Calculated properties

Calculations on the fcc Rh(111) / C40 TaSi2(0001) junction (listed from the bottom up, matched at 3:1 surface cells, strained by up to 1.3%, close-packed rows parallel) with LAK + Landauer transport (remark: the same calculation in r2SCAN missed its lab check on sharp joins of pure metals; an idealized interface) yield a specific resistance of 2.38 fΩ m², a mean electron reflection probability (incident from the lower Rh) of 88.9 %, a mean electron reflection probability (incident from the upper TaSi2) of 27.9 % and a Landauer conductance per area of 0.2453 ×10¹⁵ S/m².
With r2SCAN + Landauer transport, we obtain for the fcc Cu(111) / 4 atomic planes of fcc Ir(111) / fcc Cu(111) junction (listed from the bottom up, matched at 13:12:13 surface cells, strained by up to 2.1%, each crystal's close-packed rows turned from the last one's by 16° then 16°, the two leads aligned) (remark: this method missed its lab check on sharp joins of pure metals; an idealized interface) a specific resistance of 0.525 fΩ m², a mean electron reflection probability of 36.9 % and a Landauer conductance per area of 0.7019 ×10¹⁵ S/m².
Calculations on the Al-rich antiphase boundary on (1 0 0) with displacement vector 1/2[1 -1 0] in L12 Al3Lu with PBEsol + Landauer transport (remark: the same calculation in r2SCAN missed its lab check on pure metals' clean boundaries) yield a specific resistance of 1.52 fΩ m², a mean electron reflection probability of 47.8 % and a Landauer conductance per area of 0.3148 ×10¹⁵ S/m².
Calculations on the asymmetric 45° grain boundary (11 -2 -9 -8)/(-3 10 -7 -12) in hcp Ru with r2SCAN + Landauer transport (remark: this method missed its lab check) yield a specific resistance of 0.733 fΩ m², a mean electron reflection probability (incident from the (11 -2 -9 -8) grain) of 53.0 %, a mean electron reflection probability (incident from the (-3 10 -7 -12) grain) of 56.2 % and a Landauer conductance per area of 0.7448 ×10¹⁵ S/m².
Calculations on the Σ11 (441)/(-2-25)[1-10] asymmetric tilt grain boundary in bcc Ta with PBEsol + SOC + Landauer transport (remark: the same calculation in r2SCAN missed its lab check; may depend on the cell's size) yield a specific resistance of 0.862 fΩ m², a mean electron reflection probability (incident from the (441) grain) of 60.1 %, a mean electron reflection probability (incident from the (-2-25) grain) of 60.5 % and a Landauer conductance per area of 0.6994 ×10¹⁵ S/m².
Calculations on the Σ79 (10 7 3)[-111] symmetric tilt grain boundary in fcc Cu with PBEsol + Landauer transport (remark: the same calculation in r2SCAN missed its lab check) yield a specific resistance of 0.143 fΩ m², a mean electron reflection probability of 14.1 % and a Landauer conductance per area of 0.9881 ×10¹⁵ S/m².
Calculations on the Al-rich antiphase boundary on (1 0 0) with displacement vector 1/2[1 -1 1] in CsCl-type IrAl with r2SCAN + Landauer transport (remark: this method missed its lab check on pure metals' clean boundaries) yield a specific resistance of 2.21 fΩ m², a mean electron reflection probability of 41.8 % and a Landauer conductance per area of 0.1891 ×10¹⁵ S/m².
With PBEsol + SOC + Landauer transport, we obtain for the asymmetric 48.9° grain boundary (1 -4 0)/(-10 -2 7) (Σ51) in bcc W (remark: the same calculation in r2SCAN missed its lab check) a specific resistance of 1.78 fΩ m², a mean electron reflection probability (incident from the (1 -4 0) grain) of 59.5 %, a mean electron reflection probability (incident from the (-10 -2 7) grain) of 57.2 % and a Landauer conductance per area of 0.3281 ×10¹⁵ S/m².
With LDA + Landauer transport, we obtain for the Σ51 (117)[1-10] symmetric tilt grain boundary in CsCl-type RuAl (remark: the same calculation in r2SCAN missed its lab check on pure metals' clean boundaries; its magnetic state is unsure) a specific resistance of 0.591 fΩ m², a mean electron reflection probability of 43.3 % and a Landauer conductance per area of 0.7327 ×10¹⁵ S/m².
Calculations on the bcc Mo(110)/CsCl-type RuAl(110) interface (listed from the bottom up, matched at 4:2 surface cells, strained by up to 2.8%, close-packed rows parallel) with LAK + Landauer transport (remark: the same calculation in r2SCAN missed its lab check on sharp joins of pure metals; an idealized interface) yield a specific resistance of 2.98 fΩ m², a mean electron reflection probability (incident from the lower Mo) of 77.9 %, a mean electron reflection probability (incident from the upper RuAl) of 79.6 % and a Landauer conductance per area of 0.2640 ×10¹⁵ S/m².
Calculations on the Σ31 (651)[-111] symmetric tilt grain boundary in CsCl-type RhAl with PBEsol + Landauer transport (remark: the same calculation in r2SCAN missed its lab check on pure metals' clean boundaries) yield a specific resistance of 2.73 fΩ m², a mean electron reflection probability of 53.8 % and a Landauer conductance per area of 0.1970 ×10¹⁵ S/m².
Calculations on the Σ99 (771)[1-10] symmetric tilt grain boundary in fcc Ir with PBEsol + Landauer transport (remark: the same calculation in r2SCAN missed its lab check) yield a specific resistance of 0.412 fΩ m², a mean electron reflection probability of 45.4 % and a Landauer conductance per area of 1.104 ×10¹⁵ S/m².
Calculations on the Σ27 (115)[1-10] symmetric tilt grain boundary in CsCl-type NiAl with r2SCAN + Landauer transport (remark: this method missed its lab check on pure metals' clean boundaries) yield a specific resistance of 0.706 fΩ m², a mean electron reflection probability of 41.2 % and a Landauer conductance per area of 0.5838 ×10¹⁵ S/m².
With PBEsol + Landauer transport, we obtain for the Σ89 (13 3 0)[001] symmetric tilt grain boundary in bcc Mo (remark: the same calculation in r2SCAN missed its lab check) a specific resistance of 0.706 fΩ m², a mean electron reflection probability of 47.3 % and a Landauer conductance per area of 0.6700 ×10¹⁵ S/m².
With LAK + Landauer transport, we obtain for the Σ59 (7-13)[11-2] symmetric tilt grain boundary in fcc Al (remark: the same calculation in r2SCAN missed its lab check) a specific resistance of 0.366 fΩ m², a mean electron reflection probability of 33.9 % and a Landauer conductance per area of 0.9241 ×10¹⁵ S/m².
Calculations on the Σ51 (117)[1-10] symmetric tilt grain boundary in fcc Rh with r2SCAN + Landauer transport (remark: this method missed its lab check) yield a specific resistance of 0.401 fΩ m², a mean electron reflection probability of 48.7 % and a Landauer conductance per area of 1.216 ×10¹⁵ S/m².